First-principles data

monoclinic yttrium platinum silicide (Y2PtSi) [P21/m, monoclinic]
functional: DFT-r2SCAN
real permittivity ε′ at 633 nm: -1.3
ε″(633 nm): 19